solid Ga(C8H19Sb)(tBu)3 (C8H19Sb has SMILES C[CH2][Sb]([CH2]C)[C](C)(C)C), molecular crystal, SG P21/c, 4 f.u./primitive cell | rev-vdW-DF2 | ⟨Ga–C⟩ 2.058 angstrom | ⟨Ga–Sb⟩ 2.894 angstrom | closest approach of carbon and hydrogen atoms in different molecules 2.68 angstrom | min. intermol. H-H dist. 2.17 angstrom | min. intermol. C-C dist. 3.56 angstrom
solid Ga2(tmeda)(Me)6, molecular crystal, SG P21/c, 2 f.u./primitive cell | rev-vdW-DF2 | ⟨Ga–C⟩ 1.999 angstrom | ⟨Ga–N⟩ 2.195 angstrom | min. intermol. H-H dist. 2.20 angstrom | closest approach of carbon and hydrogen atoms in different molecules 2.78 angstrom | min. intermol. C-C dist. 3.73 angstrom